Calculated properties

Sn5CdTe6 [C2/m, No. 12], [010] axis strained uniaxially by +2% | DFT (r2SCAN) | maximum first-shell bond length around tellurium: 3.229 Å | average strain perpendicular to the loading direction: -0.619 %
CdHg3Te4 [Pmn2_1, No. 31], (001)-plane biaxial strain: -0.75% | DFT (r2SCAN) | maximum first-shell bond length around tellurium: 2.846 Å | strain along the (001) plane normal: 0.556 %
Ba3SrPd4Te4 [C2], +0.75% biaxial strain in the (010) plane | DFT (r2SCAN) | maximum first-shell bond length around tellurium: 2.730 Å | strain along the (010) plane normal: -0.562 %
CTe2 [Pbcn], +2.4% biaxial strain in the (001) plane | HSE06+D3 | maximum first-shell bond length around tellurium: 1.895 Å
Sc2S2Te [Immm] | hybrid DFT (HSE06) | maximum first-shell bond length around tellurium: 2.902 Å
W4Se5Te3 [Cm, No. 8], [010] axis strained uniaxially by +2.4% | r2SCAN+D3(BJ) | maximum first-shell bond length around tellurium: 2.724 Å | average strain perpendicular to the loading direction: -0.458 %
HgZn4S2Te3 [Cm], -2.25% biaxial strain in the (001) plane | hybrid DFT (HSE06) | maximum first-shell bond length around tellurium: 2.807 Å | strain along the (001) plane normal: 2.186 %
ScInTe3 [Cmc2_1, No. 36], [100] axis strained uniaxially by -4.5% | HSE06+D3 (remark: doubtful: two programs disagree under rev-vdW-DF2) | maximum first-shell bond length around tellurium: 2.982 Å
Cu2SnTe3 [Cmc2_1, No. 36] | DFT (r2SCAN) | maximum first-shell bond length around tellurium: 2.878 Å
Ir8Te5S7 [P1, No. 1], (001)-plane biaxial strain: -1.2% | DFT (r2SCAN) | maximum first-shell bond length around tellurium: 2.661 Å | strain along the (001) plane normal: 0.770 %
Sc4SbTe4 [C2/m], +2% uniaxial strain along [001] | DFT (r2SCAN) | maximum first-shell bond length around tellurium: 2.983 Å | average strain perpendicular to the loading direction: -0.472 %
PdTe5 [C2/m, No. 12], (001)-plane biaxial strain: -2% | DFT (r2SCAN) | maximum first-shell bond length around tellurium: 3.632 Å | strain along the (001) plane normal: 1.716 %
Cs4Li3AgTi2Te8 [C2, No. 5], (001)-plane biaxial strain: -2% | DFT (r2SCAN) | maximum first-shell bond length around tellurium: 2.797 Å | strain along the (001) plane normal: 1.774 %
Sr4SeTe3 [Cmmm], +1.2% uniaxial strain along [100] | hybrid DFT (HSE06) | maximum first-shell bond length around tellurium: 3.375 Å | average strain perpendicular to the loading direction: -0.317 %
SnGe4Te5 [Cm, No. 8], [100] axis strained uniaxially by -1% | DFT (PBEsol) | maximum first-shell bond length around tellurium: 3.240 Å | average strain perpendicular to the loading direction: 0.233 %
Hf3Se4Te2 [C2/m], at 0.5 GPa | r2SCAN+D3(BJ) | maximum first-shell bond length around tellurium: 2.872 Å | ΔV/V: -1.825 %
K2TeBr4I2 [C2/m, No. 12], (010)-plane biaxial strain: -1% | hybrid DFT (HSE06) | maximum first-shell bond length around tellurium: 2.928 Å | strain along the (010) plane normal: 0.707 %
Cu2Te [Cmcm, No. 63], (010)-plane biaxial strain: +2% | r2SCAN+D3(BJ) | maximum first-shell bond length around tellurium: 2.546 Å | strain along the (010) plane normal: -2.088 %
Cu3TaS3Te [R3m, No. 160], [1-100] axis strained uniaxially by +2% | hybrid DFT (HSE06) (remark: doubtful: two programs disagree under PBEsol) | maximum first-shell bond length around tellurium: 2.668 Å
PtCuPTe2 [Cmc21], +2% biaxial strain in the (100) plane | DFT (r2SCAN) | maximum first-shell bond length around tellurium: 2.741 Å | strain along the (100) plane normal: -1.717 %
CrInTe4 [P2/m, No. 10], [010] axis strained uniaxially by -1.5% | DFT (PBEsol) | maximum first-shell bond length around tellurium: 3.114 Å | average strain perpendicular to the loading direction: 0.445 %
CdHgZn2Te4 [Pm, No. 6], (001)-plane biaxial strain: +2.4% | hybrid DFT (HSE06) | maximum first-shell bond length around tellurium: 2.875 Å | strain along the (001) plane normal: -1.955 %
Bi2Te3 [C2, No. 5] | HSE06+D3 | maximum first-shell bond length around tellurium: 3.266 Å
Sc2Se2Te [Immm], +0.5% biaxial strain in the (001) plane | hybrid DFT (HSE06) | maximum first-shell bond length around tellurium: 2.907 Å | strain along the (001) plane normal: -0.380 %